antiparallel two-layer stack with PtS₂ below, MgCl₂ above and atomic planes ordered AbC BaC from the bottom up, sites labeled bottom to top, uppercase for anions and lowercase for cations, strained to the same lattice parameter; DFT (LDA) (remark: not checked against measurements); valence band edge referenced to the upper vacuum level: -6.331 eV; conduction band minimum relative to the top vacuum level: -4.605 eV
antiparallel bilayer MgCl₂ with AbC AcB stacking, stacking listed bottom to top, anions in uppercase; r²SCAN+rVV10 (remark: not checked against measurements); VBM relative to the vacuum level above (at 0.21 of the way from Γ to K): -8.573 eV; layer 1 contribution to the VBM (layers counted from the bottom): 49 %; layer 2 contribution to the VBM (layers counted from the bottom): 51 %
bilayer of MoSiGeN4 (N-Si-N-Mo-N-Ge-N from the bottom) on WSi2N4 in AbBcBbA CaAbAaC stacking, sites labeled bottom to top, uppercase for anions and lowercase for cations, strained to the same lattice parameter; HSE06 on r²SCAN+rVV10 geometries (remark: not checked against measurements); absolute Γ-point VBM position (referenced to the vacuum above): -6.181 eV; layer 1 contribution to the VBM (layers counted from the bottom): 92 %; layer 2 contribution to the VBM (layers counted from the bottom): 8 %; E_CBM at K w.r.t. the vacuum above the top surface: -4.218 eV; projected weight of the lowest-energy conduction band state on layer 1 from the bottom: 0.00 %; projected weight of the lowest-energy conduction band state on layer 2 from the bottom: 100 %
an antiparallel bilayer of MgCl2 on PtSe2 in AbC BaC stacking, sites lettered from the bottom, anions in capitals, strained to a common lattice; rev-vdW-DF2 (remark: not checked against measurements); valence band edge referenced to the upper vacuum level: -5.629 eV; conduction band minimum relative to the top vacuum level: -4.348 eV
a bilayer of SnSSe (S-Sn-Se from the bottom) on HfSe2 in AbC BaC stacking, sites lettered from the bottom, anions in capitals, strained to a common lattice; r²SCAN+rVV10 (remark: not checked against measurements); absolute Γ-point VBM position (referenced to the vacuum above): -5.679 eV; layer 1 contribution to the VBM (layers counted from the bottom): 100 %; layer 2 contribution to the VBM (layers counted from the bottom): 0.00 %; conduction band minimum at M relative to the top vacuum level: -5.106 eV; projected weight of the lowest-energy conduction band state on layer 1 from the bottom: 13 %; projected weight of the lowest-energy conduction band state on layer 2 from the bottom: 87 %
a bilayer of α-In2Se3-type In2Te3 (fourfold side down) in AbBcA CaAbC stacking, sites lettered from the bottom, anions in capitals; HSE06 on r²SCAN+rVV10 geometries (remark: not checked against measurements; a layer's own planes slip at some shifts, so it may keep its form only by symmetry); E_VBM − E_vac(top) at 0.29 of the way from Γ to M: -5.969 eV; layer 1 contribution to the VBM (layers counted from the bottom): 0.00 %; layer 2 contribution to the VBM (layers counted from the bottom): 100 %; conduction band minimum at M relative to the top vacuum level: -5.634 eV; projected weight of the lowest-energy conduction band state on layer 1 from the bottom: 94 %; projected weight of the lowest-energy conduction band state on layer 2 from the bottom: 6 %
a parallel bilayer of MoSi2N4 in AbBcBbA BcCaCcB stacking, under a vertical pressure of 4 GPa, sites lettered from the bottom, anions in capitals; rev-vdW-DF2 with spin-orbit coupling (remark: not checked against measurements); absolute Γ-point VBM position (referenced to the vacuum above): -5.215 eV; layer 1 contribution to the VBM (layers counted from the bottom): 95 %; layer 2 contribution to the VBM (layers counted from the bottom): 5 %; E_CBM at K w.r.t. the vacuum above the top surface: -3.800 eV; projected weight of the lowest-energy conduction band state on layer 1 from the bottom: 0.00 %; projected weight of the lowest-energy conduction band state on layer 2 from the bottom: 100 %
SnS-type SiTe monolayer, initialized with a polar distortion and relaxed; PBEsol with spin-orbit coupling (remark: not checked against measurements; another form is lower than the polar one); valence band top relative to E_vac above the layer, at k = 0.74 kX on Γ–X: -3.573 eV; conduction band minimum at 0.85 of the way along Γ–Y relative to the top vacuum level: -3.417 eV